Computed values

formula; system; functional; remark; defect charge q stable over the whole Al₀.₂₅Ga₀.₇₅N bandgap [e]
an N dangling bond (backed by two Si and one Al) with Se in place of the N near the interface of Si3N4 on the polar faces of Al0.25Ga0.75N; 1.1 Å into the amorphous Si3N4 from interface 1, the metal face, (0001), of Al0.25Ga0.75N against Si3N4; HSE06; "one site in one model; shallow levels aren't counted; a stable charge may be missing"; 0.00
Ga dangling bond (backed by three N) with added F near the interface of SiO2 on the polar faces of Al0.25Ga0.75N; 0.6 Å from interface 1 on the Al₀.₂₅Ga₀.₇₅N side, metal-face Al₀.₂₅Ga₀.₇₅N(0001) in contact with SiO₂; r2SCAN; "one site in one model; shallow levels aren't counted; a lower structure may be missing; the passivant also bonds to other atoms"; 0.00